Computed values

| compound | symmetry | functional | result |
|---|---|---|---|
| Hf3TiW4As8 | Cm | r2SCAN meta-GGA | mean nearest-neighbour (NN) distance of titanium for a coordination number of 8 2.751 angstrom; mean nearest-neighbour (NN) distance of hafnium for a coordination number of 8 2.787 angstrom |
| Ti4VAl | Amm2 | r2SCAN meta-GGA | mean nearest-neighbour (NN) distance of titanium for a coordination number of 8 2.806 angstrom |
| Hf2Ti2Mn3Ir | Pmmm | DFT (PBEsol) | mean nearest-neighbour (NN) distance of titanium for a coordination number of 8 2.659 angstrom |